Calculated properties

HSE gives Bi on Ge's site next to P on Ge's site in diamond-cubic Ge in Fd-3m (net spin 0 μB at charge +2 and 1 μB at charge +1) (remark: one charge is never the lowest (negative U); the pair isn't bound at some charges) a (1+/2+) CTL above the VBM of 0.33 eV and a (1+/2+) CTL below the CBM of 0.47 eV.